How well do first-principles methods describe CeBr3 (P63/m)?

### Formation energy
| source | value | notes |
|---|---|---|
| r2SCAN meta-GGA | -2.204 eV/atom | calculated |
| r2SCAN+U | -2.246 eV/atom | calculated |
| experiment | -891.4 kJ/mol, or -2.31 eV/atom | formation enthalpy, 298 K |

### Lattice constant a
| source | value | notes |
|---|---|---|
| DFT (PBEsol) | 7.965 Å | calculated |
| experiment | 7.95 Å | Y(OH)3 type |

### Lattice constant c
| source | value | notes |
|---|---|---|
| DFT (PBEsol) | 4.288 Å | calculated |
| experiment | 4.44 Å | Y(OH)3 type |
| experiment | 4.435 Å | D0_19 |
| experiment | 4.45 Å | single crystal |

### Density
| source | value | notes |
|---|---|---|
| DFT (PBEsol) | 5.339 g/cm³ | calculated |
| r2SCAN meta-GGA | 5.07 g/cm³ | calculated |
| r2SCAN+U | 5.03 g/cm³ | calculated |
| experiment | 5.23 g/cm³ | single crystal |
| experiment | 5.2 g/cm³ | single crystal, undoped |
| experiment | 5.1 g/cm³ | single crystal |